GGA-PBEsol run on w-indium nitride, Fe_i, charge state +2, 4 unpaired electrons finished: distance from Fe to N (the 3 nearest N) = 1.95 Å, distance from Fe to In (the 3 nearest In) = 2.59 Å, distance from Fe to In (the 4th to 6th nearest In) = 2.80 Å